Cu hopping between interstitial positions in zincblende ZnS (path: the lowest for long-range travel, charge +1) was studied in GGA-PBEsol (remark: not checked against measurements), where its lowest principal value of the elastic dipole difference, saddle point minus orientation-averaged ground state (positive = expansive) equals -1.4 eV, its middle principal value of the elastic dipole difference between the transition state and the orientational average of the ground state, positive for expansion equals -0.7 eV and its largest principal value of the saddle-point elastic dipole tensor relative to the orientationally averaged ground-state dipole tensor (positive for lattice expansion) equals -0.2 eV.
Within HSE06 on r2SCAN geometries, an In atom (bonded to 5 O at 2.10 to 2.24 Å) in amorphous InGaZnO_x (In/Ga/Zn molar ratio 4/1/1) (pristine, quenched model 4) (remark: such values missed their lab check, which had only other elements; a learned potential made the glass) is found to have a ¹¹⁵In NMR quadrupolar coupling parameter C_Q of 259 MHz.